First-principles data

compound; symmetry; case; theory; remark; result
Si0.5Ge0.5(100)-(2×1):H surface (initially one H per dimer atom) with HCl added at a coverage of 4.9 nm⁻²; -; recoil ejection of GeH2 from the surface, kick along the outward normal to the group GeH2 as a whole, which has 1 Ge-Si and 1 Ge-Ge bonds to the surface and whose Ge lies 3.36 Å below the highest atom, 1.22 nm² cell at 0 K; r2SCAN molecular dynamics; not checked against measurements; "recoil energy threshold 5.68 eV; recoil-threshold to frozen-atom-removal energy ratio 1.29"
an O vacancy with added 2 F near the interface of amorphous HfO2 on amorphous InGaZnO4; -; 0.0 Å into the amorphous HfO2 from interface 1; DFT (r2SCAN); "one site in one model; includes a wider rearrangement of the stack; a lower structure may be missing; not checked against measurements"; "energy required to remove 2 F as free atoms, with the charge staying at +2 6.61 eV; binding energy against dissociation into 2 free F atoms (positive = bound), at EF = EV of amorphous InGaZnO4 6.61 eV; passivation energy gain relative to 2 free F atoms (positive = bound), for a midgap Fermi level in a-InGaZnO4 6.61 eV; Eb relative to 2 free F atoms (positive if bound), EF at the CBM of a-InGaZnO4 7.82 eV"
tetragonal dititanium nitride (Ti2N); P42/mnm, tetragonal; silicon diffusion by exchange with a vacancy, at a Ti lattice site with a paired Ti vacancy, rich limits bounded by the pure elements or by spontaneously forming vacancies, no competing compounds included; optB86b-vdW on r2SCAN geometries; "the same calculation in r2SCAN missed its lab check; diffusion in real samples may be far faster"; "diffusion activation energy at the equilibrium vacancy concentration under Ti-rich conditions 5.60 eV; diffusion activation energy at the equilibrium vacancy concentration under N-rich conditions 3.43 eV"
Mg at the [1-10]-tilt Σ11 (113) symmetric grain boundary in fcc Cu; -; number of solute atoms per unit GB area = 1.18 nm⁻²; RPBE; the same calculation in r2SCAN missed its lab check; minimum segregation energy over all sites, relative to the most stable bulk Cu site (negative if bound) -0.21 eV
amorphous In-Zn-O with In:Zn = 1:3; -; "Zn atom (neighbours O at 1.89, 1.99, 2.00 and 2.02 Å; nearest metal Zn at 2.61 Å; 3.93 Å from the defect) at interstitial H (charge +1; as a hydroxyl; nearest metals Zn at 2.5 Å, In at 2.6 Å, Zn at 2.6 Å, Zn at 2.6 Å and Zn at 2.6 Å)"; LAK ΔSCF on r2SCAN geometries; "not checked against measurements; a learned potential made the glass; without the cell's charged background, about 0.2 eV higher per unit of positive charge"; Zn 2p chemical shift in binding energy, referenced to the average of all Zn sites in the defect-free film 0.20 eV
bare Ru(0001) surface; -; "reaction HfCp(NMe2)3 → C11H22HfN3* + H* (by C-H scission; HfCp(NMe2)3 = (cyclopentadienyl)tris(dimethylamido)hafnium) at a full inhibitor layer of butylamine (bound by BuNH2 → C4H10N* + ½ H2; 2.5 per nm²), 1.57 nm² surface unit cell, gas-phase pressure of 10 Pa"; transition-state theory on optB88-vdW//r2SCAN+rVV10; "not checked against measurements; the inhibitors move aside, over an unknown barrier; with estimated vibrations"; "Arrhenius activation energy referenced to the adsorbed state at 250 °C 1.22 eV; decadic logarithm of the rate coefficient in s⁻¹ for reaction out of the adsorbed state at 250 °C -3.4; log10 of the rate constant of the reverse reaction in s⁻¹ at 250 °C 2.0; log10 of the reactive uptake coefficient at 250 °C -13.1"
surface reaction Al(CH3)2Cl(a) → Al(CH3)Cl(a) + CH3(a) on Al-terminated θ-CuAl2(001) prefunctionalized with 2.2 acac groups/nm²; -; 1.83 nm² cell, acac: acetylacetonate; harmonic transition-state theory on r2SCAN+rVV10//rev-vdW-DF2; "the same calculation in rev-vdW-DF2 missed its lab check on clean surfaces' barriers; the layer has a lower arrangement that the search missed; the surface itself rearranges; any barrier to entering the layer is left out; may be too fast, as any rise to the separated fragments isn't counted"; log10 of the reactive uptake coefficient at 300 °C, excluding site blocking by the layer -0.4
InGaZnO4 in the amorphous state; -; "O atom (bonded to 1 In, 2 Ga and 1 Zn; 2.65 Å from the defect) at an O vacancy holding two H (charge +2; as one H on metal and a hydroxyl; the missing O was bonded to 3 In and 1 Zn; nearest metals Zn at 1.7 Å, In at 2.2 Å, In at 2.3 Å, In at 2.5 Å and Zn at 3.0 Å)"; HSE06 on r2SCAN geometries; "such values missed their lab check; a learned potential made the glass"; C_Q(¹⁷O) 1.36 MHz
dissociation of adsorbed CH2C(O)CC(C)O into adsorbed CHC(O)CC(C)O and H on Mo(321); -; -; harmonic transition-state theory on r2SCAN+rVV10//rev-vdW-DF2; the same calculation in rev-vdW-DF2 missed its lab check on barriers; "log₁₀ of the forward rate constant kf (s⁻¹) at 200 °C 10.0; log₁₀ of the forward rate constant kf (s⁻¹) at 300 °C 10.6; log₁₀ of the forward rate constant kf (s⁻¹) at 400 °C 11.0; log10(k_rev/s⁻¹) at 300 °C, per site at unit coverages 3.9"
free-standing monolayer 2H-MoS2 with V replacing Mo beside a missing S atom; -; -; hybrid DFT (HSE06); "a hybrid suits the metal reservoir poorly; a lower bound, as the guest's own compounds aren't counted; not checked against measurements"; "E_f (q = 0, Mo-rich, μ_V = μ(bcc V)) 1.30 eV; E_f (q = 0, S-rich, μ_V = μ(bcc V)) -0.16 eV"
decomposition SiFI2* → SiI2* + F* over Ni-terminated δ-Ni2Si(100), indexed with b < a < c; -; -; harmonic transition-state theory on r2SCAN+rVV10//rev-vdW-DF2; "the same calculation in rev-vdW-DF2 missed its lab check on barriers; a bond is so stretched that an adsorbate may be little more than its pieces"; log10(k_rev/s⁻¹) at 300 °C, per site at unit coverages 3.0
otherwise uncovered silicon (001) surface with 2×1 periodicity; -; "reaction SH* → S* + H* (decomposition of an adsorbed fragment; the group's H moves to a surface Si atom that is two bonds from its site, and its S atom bonds to a surface Si atom that is two bonds from its site) at the two atoms of one dimer (Si-SH and Si-H), surface cell area 2.36 nm²"; r2SCAN+rVV10; "this method missed its lab check on barriers; a spin crossing wasn't calculated; its electronic state is in doubt"; backward reaction barrier 1.11 eV